First-principles data

Task: estimate the r2SCAN + T-matrix and Boltzmann transport result for the point defect Cr_B in zinc-blende boron monophosphide (space group F4̄3m, no. 216) (charge state -1, free-carrier scattering neglected, defect concentration 1 × 10²⁰ cm⁻³) (remark: this method missed its lab check on dopants that give free carriers).
Answer: mean phonon-defect scattering rate (1.5 THz) 0.14 ns⁻¹, mean phonon-defect scattering rate (2 THz) 0.48 ns⁻¹, mean phonon-defect scattering rate (3 THz) 3.2 ns⁻¹, mean phonon-defect scattering rate (4 THz) 19 ns⁻¹, mean phonon-defect scattering rate (6 THz) 220 ns⁻¹ and mean phonon-defect scattering rate (8 THz) 160 ns⁻¹

Q: What does r2SCAN + T-matrix and Boltzmann transport give for Zn on Si's site in 4H-SiC (space group P63mc) (4H polytype, hexagonal (h) Si site, charge -1, 1 unpaired electron, no free-carrier scattering, 1e20 defects/cm³) (remark: this method missed its lab check on dopants that give free carriers; the defect's scattering is probably a little low; leaves out scattering by the defect's spin or reorientation; rough, as its electronic state depends on the k-points)?
A: The mean phonon-defect scattering rate (2 THz) is 0.48 ns⁻¹, the mean phonon-defect scattering rate (3 THz) is 3.5 ns⁻¹, the mean phonon-defect scattering rate (4 THz) is 29 ns⁻¹, the mean phonon-defect scattering rate (6 THz) is 220 ns⁻¹, the mean phonon-defect scattering rate (8 THz) is 94 ns⁻¹ and the mean phonon-defect scattering rate (12 THz) is 110 ns⁻¹.

Task: estimate the HSE06 (partly with r2SCAN force constants) + T-matrix and Boltzmann transport result for the point defect Na_Si in zinc-blende GeSi (ordered cell, neutral defect with 1 unpaired spin, defect density 1e20 cm⁻³) (remark: the same calculation in r2SCAN missed its lab check; leaves out scattering by the defect's spin or reorientation; the change in the bonds probably reaches beyond the atoms calculated; rough, as its spin state depends on the k-points; the real, disordered material conducts heat much less well; rough, as an atom is too loosely held to be harmonic).
Answer: mean phonon-defect scattering rate (0.5 THz) 270 ns⁻¹, mean phonon-defect scattering rate (1 THz) 2.2 ns⁻¹, mean phonon-defect scattering rate (1.5 THz) 15 ns⁻¹, mean phonon-defect scattering rate (2 THz) 30 ns⁻¹, mean phonon-defect scattering rate (3 THz) 95 ns⁻¹ and mean phonon-defect scattering rate (4 THz) 110 ns⁻¹

Q: What does HSE06 (partly with r2SCAN force constants) + T-matrix and Boltzmann transport give for the point defect Au_Ga in monoclinic gallia (neutral defects on octahedrally coordinated Ga sites at 1×10²⁰ cm⁻³) (remark: the same calculation in r2SCAN missed its lab check)?
A: The mean phonon-defect scattering rate (1.5 THz) is 3.2 ns⁻¹, the mean phonon-defect scattering rate (2 THz) is 14 ns⁻¹, the mean phonon-defect scattering rate (3 THz) is 89 ns⁻¹, the mean phonon-defect scattering rate (4 THz) is 84 ns⁻¹ and the mean phonon-defect scattering rate (6 THz) is 73 ns⁻¹.

Task: estimate the r2SCAN + T-matrix and Boltzmann transport result for Si on Ga's site in ZnInGaO4 (space group R3m) (ordered model, charge +1, no free-carrier scattering, 1e20 defects/cm³) (remark: this method missed its lab check on dopants that give free carriers; the defect's scattering is probably a little low; the real, disordered material conducts heat much less well).
Answer: mean phonon-defect scattering rate (1.5 THz) 0.41 ns⁻¹

Q: What does r2SCAN + T-matrix and Boltzmann transport give for interstitial Fe in BN (space group F-43m) (charge +1, 1 unpaired electron, no free-carrier scattering, 1e20 defects/cm³) (remark: this method missed its lab check on dopants that give free carriers; the defect's scattering is probably a little low; leaves out scattering by the defect's spin or reorientation; rough, as an atom is too loosely held to be harmonic)?
A: The mean phonon-defect scattering rate (3 THz) is 71 ns⁻¹, the mean phonon-defect scattering rate (4 THz) is 41 ns⁻¹, the mean phonon-defect scattering rate (6 THz) is 700 ns⁻¹, the mean phonon-defect scattering rate (8 THz) is 380 ns⁻¹, the mean phonon-defect scattering rate (12 THz) is 310 ns⁻¹ and the mean phonon-defect scattering rate (16 THz) is 200 ns⁻¹.

Task: estimate the PBEsol (partly with r2SCAN force constants) + T-matrix and Boltzmann transport result for a vanadium-on-indium substitution in indium(III) arsenide (charge state 0, 2 unpaired spins, defect concentration 1e20 cm⁻³) (remark: the same calculation in r2SCAN missed its lab check; leaves out scattering by the defect's spin or reorientation; the host's gap nearly or wholly closes in this functional).
Answer: mean phonon-defect scattering rate (0.5 THz) 0.10 ns⁻¹, mean phonon-defect scattering rate (1 THz) 3.7 ns⁻¹, mean phonon-defect scattering rate (1.5 THz) 36 ns⁻¹ and mean phonon-defect scattering rate (2 THz) 54 ns⁻¹

Task: estimate the HSE06 (partly with r2SCAN force constants) + T-matrix and Boltzmann transport result for the point defect Mg_Hf in monoclinic hafnium dioxide (net charge +1, 1 unpaired e⁻, 1E20 defects/cc, free-carrier scattering omitted) (remark: the same calculation in r2SCAN missed its lab check on dopants that give free carriers; the defect's scattering is probably a little low; leaves out scattering by the defect's spin or reorientation; the host's anharmonic force constants fit less well than usual).
Answer: mean phonon-defect scattering rate (1.5 THz) 18 ns⁻¹, mean phonon-defect scattering rate (2 THz) 61 ns⁻¹, mean phonon-defect scattering rate (3 THz) 92 ns⁻¹, mean phonon-defect scattering rate (4 THz) 120 ns⁻¹, mean phonon-defect scattering rate (6 THz) 140 ns⁻¹ and mean phonon-defect scattering rate (8 THz) 150 ns⁻¹

Q: What does HSE06 (partly with r2SCAN force constants) + T-matrix and Boltzmann transport give for the point defect Crᵢ in aluminium nitride (charge state +3, 3 unpaired electrons, free-carrier scattering neglected, defect concentration 1 × 10²⁰ cm⁻³) (remark: the same calculation in r2SCAN missed its lab check on dopants that give free carriers; the defect's scattering is probably a little low; leaves out scattering by the defect's spin or reorientation)?
A: The mean phonon-defect scattering rate (2 THz) is 1.0 ns⁻¹, the mean phonon-defect scattering rate (3 THz) is 7.2 ns⁻¹, the mean phonon-defect scattering rate (4 THz) is 74 ns⁻¹, the mean phonon-defect scattering rate (6 THz) is 120 ns⁻¹, the mean phonon-defect scattering rate (8 THz) is 170 ns⁻¹ and the mean phonon-defect scattering rate (12 THz) is 240 ns⁻¹.